Formula	Space group	Method	Calculated E_CBM − E_VBM in the gapped spin channel [eV]
Zr2YBa3O9	P-3m1	DFT-r2SCAN	4.52